| Compound | Space group | System | Theory | Remark | Highest zone-center phonon [cm⁻¹] |
|---|---|---|---|---|---|
| MgCd2S2Se | I-4m2 | +1.6% biaxial strain in the (001) plane | DFT (PBEsol) | without LO-TO splitting | 336 |
| Cd5STe4 | I-4m2 | - | PET-OMAD-S (machine-learned potential) | without LO-TO splitting | 231 |
| F | R-3m | under an applied pressure of 2 GPa | vdW-DF-cx | without LO-TO splitting | 955 |
| Cd1 Co2 P2 | I4/mmm | +0.75% isotropic strain within the (100) plane | MACE-MPA-0 (machine-learned potential) | without LO-TO splitting | 385 |
| spinel MgIn2Se4 | - | - | r2SCAN meta-GGA | without LO-TO splitting | 259 |
| Ag1 In1 P2 S1 Se5 | P1 | - | r²SCAN+D3(BJ) | without LO-TO splitting | 539 |
| YMnCo4 | F-43m | - | SevenNet-0 (machine-learned potential) | without LO-TO splitting | 281 |
| Al1 Mg1 Zr2 | P4/mmm | - | DFT-LDA | without LO-TO splitting | 321 |
| TiHg | Pmma | - | MACE-MPA-0 (machine-learned potential) | without LO-TO splitting | 183 |
| F6 K1 Ta1 | Fm-3m | - | PET-MAD-S 1.6 (machine-learned potential) | without LO-TO splitting | 683 |
| Be1 Hg1 S2 | Pmc21 | - | PET-OMAD-S (machine-learned potential) | without LO-TO splitting | 571 |
| L12 Fe3Pt | Pm-3m | +1.5% isotropic strain within the (111) plane | DFT (PBEsol) | without LO-TO splitting | 285 |
| Ca2CdAsSb | Cmc21 | - | DFT (PBEsol) | without LO-TO splitting | 221 |
| Si1 W1 | P4/nmm | uniaxial strain ∥ [100]: +2%, transverse dimensions constant | DFT (PBEsol) | without LO-TO splitting | 373 |
| Br2 Cl4 In1 Li1 Rb2 | P-1 | - | r2SCAN meta-GGA | without LO-TO splitting | 335 |
| CaAlGa3O7 | P1 | +2% uniaxial strain along [010], other dimensions held | DFT (PBEsol) | without LO-TO splitting | 838 |
| Se1 Si2 | Cmcm | under an applied pressure of 2 GPa | DFT-LDA | without LO-TO splitting | 533 |
| Bi1 Cu1 Rb2 | Cmcm | - | MACE-MPA-0 (machine-learned potential) | without LO-TO splitting | 192 |
| BSiPN4 | R3 | +3% biaxial strain in the (10-10) plane | r2SCAN meta-GGA | without LO-TO splitting | 1275 |
| Ge4 Mn1 | Im-3m | - | MACE-MPA-0 (machine-learned potential) | without LO-TO splitting | 180 |
| AgCuSn | Amm2 | - | DFT (PBEsol) | without LO-TO splitting | 178 |
| Ca1 F6 W1 | P312 | - | DFT (PBEsol) | doubtful: differences from other cells or methods may come from unequal k-meshes, smearings or other settings; without LO-TO splitting | 623 |
| Cu1 S2 Y1 | P2/m | - | DFT (PBEsol) | without LO-TO splitting | 337 |
| Ag1 Bi1 F4 | P4/mmm | - | r2SCAN meta-GGA | without LO-TO splitting | 373 |
| Ga1 Hf1 Pt2 | P63/mmc | -0.75% isotropic strain within the (11-20) plane | r2SCAN meta-GGA | without LO-TO splitting | 230 |
| Hg1 S1 Te4 Zn4 | I-4 | - | PET-MAD-S 1.6 (machine-learned potential) | without LO-TO splitting | 277 |
| NaIn3P2Te2 | P-4m2 | on the lattice of AgIn3P2Te2 | DFT (PBEsol) | without LO-TO splitting | 327 |
| Ag1 As1 La1 | P63/mmc | - | optPBE-vdW | without LO-TO splitting | 187 |
| chalcopyrite MgGeAs2 | - | - | PET-OMat-S+D3(BJ) (machine-learned potential) | without LO-TO splitting | 296 |
| Ca1 S5 Zn4 | I-4m2 | - | DFT-LDA | without LO-TO splitting | 381 |
| Au1 Ni2 Y3 | P4/mmm | using the Y3Ni2Cu cell parameters | r2SCAN meta-GGA | without LO-TO splitting | 191 |
| W2Al | I4/mmm | on the lattice of V2Al | HSE06 hybrid DFT | without LO-TO splitting | 394 |